First-principles data

We ran DD-r2SCAN on palladium replacing gallium in monoclinic Ga$_2$O$_3$ (at the Ga site with 6 O neighbors (average distance 2.00 Å), spin moment 0 μB in the +1 charge state and 1 μB in the 0 charge state) (remark: such barriers missed their lab check, and real ones can be far lower) and found that its nonradiative electron capture barrier in the Marcus approximation, charge state +1 before capture is 0.36 eV.